Calculated properties

Compound  System  Method  Remark  Polar angle of the tail axis measured from the substrate normal [deg]
bare (111)-oriented gold surface  ordered monolayer of the amine C10H6F17N (R-NH2 → RNH2*, R = 1H,1H,2H,2H-perfluorodecyl), grafting density 3.43 molecules/nm², 1 per simulation cell  rev-vdW-DF2  this kind of calculation missed its lab check; such tilts were far too large; without the herringbone reconstruction  37